Calculated properties

DFT (LDA) run on ordered In0.5Ga0.5Cl3 [C2] (remark: doubtful) finished: electron effective mass = 0.45 m₀